Calculated properties

* free-standing Hf0.5Zr0.5O2 slab (parent phase: tetragonal P42/nmc, orientation: (112), cation layers: 6), indexed on a 3.6 × 3.6 × 5.2 Å cell, Hf and Zr in alternate planes, bare: r²SCAN+rVV10 (remark: this method missed its lab check; the film left that phase as it relaxed, and what it became depends on the search) interlayer relaxation between cation layers 1 and 2 relative to the bulk (numbered from the surface, averaged over both faces) -29.0 %, interlayer relaxation between cation layers 2 and 3 relative to the bulk (numbered from the surface, averaged over both faces) 24.6 %, interlayer relaxation between cation layers 3 and 4 relative to the bulk (numbered from the surface, averaged over both faces) -21.1 %
* vacuum-separated ZrO2 (001) slab containing 6 cation planes and constructed from the non-centrosymmetric orthorhombic structure (space group Pca2_1), polar axis c, with 1 × (O added as a peroxide) on each face per 27 Å² cell, faces named by its polarization as cut: r²SCAN+rVV10 (remark: not checked against measurements; the film left that phase as it relaxed, and what it became depends on the search) interlayer relaxation between cation layers 1 and 2 relative to the bulk (numbered from the positive polar surface) 4.1 %, interlayer relaxation between cation layers 2 and 3 relative to the bulk (numbered from the positive polar surface) 4.4 %, interlayer relaxation between cation layers 3 and 4 relative to the bulk (numbered from the positive polar surface) 4.3 %, interlayer relaxation between cation layers 4 and 5 relative to the bulk (numbered from the positive polar surface) 4.5 %, interlayer relaxation between cation layers 5 and 6 relative to the bulk (numbered from the positive polar surface) 4.0 %